DFT results

According to r2SCAN, Sr$_{2}$CaIrO$_{6}$ (space group Fm$\bar{3}$m, no. 225) has a V/N of 13.9 Å^3/atom. According to r2SCAN+rVV10, TlPbErCl$_{6}$ (space group P$\bar{3}$1c, no. 163) has a V/N of 32.0 Å^3/atom. At the r2SCAN+U level, Na2CaMoF8 (space group Pmmm) shows a V/N of 12.4 Å^3/atom. According to r2SCAN, Ba2YbCu3O7 (space group Pmmm) has a V/N of 13.1 Å^3/atom. According to r2SCAN+rVV10, C$_{15}$H$_{14}$N$_{2}$O$_{2}$S (space group P$\bar{1}$, no. 2) has a V/N of 9.8 Å^3/atom. According to r2SCAN, Rh$_{2}$Sn$_{3}$ (space group P6$_{3}$/mmc, no. 194) has a V/N of 20.4 Å^3/atom. According to r2SCAN, NaLi$_{2}$TiF$_{8}$ (space group P2/m, no. 10) has a V/N of 11.6 Å^3/atom. According to r2SCAN+U, Ni$_{3}$Ti(PO$_{4}$)$_{4}$ (space group Pm, no. 6) has a V/N of 11.0 Å^3/atom. According to r2SCAN, Ni2PdPtSi2 (space group P4mm) has a V/N of 12.6 Å^3/atom. According to r2SCAN, Nb$_{12}$WSn$_{3}$ (space group Pmmm, no. 47) has a V/N of 18.4 Å^3/atom. According to r2SCAN+U+rVV10, In2TiF8 (space group C2/m) has a V/N of 15.2 Å^3/atom. At the r2SCAN+rVV10 level, CrNbTe5 (space group P21/m) shows a V/N of 27.6 Å^3/atom.